| formula | space group | functional | lowest zone-center optical phonon frequency (negative if imaginary) [cm^-1] |
|---|---|---|---|
| ordered SnS<sub>0.5</sub>Te<sub>0.5</sub> | P4/mmm, no. 123 | MACE-MPA-0 (machine-learned potential) | -121.7 |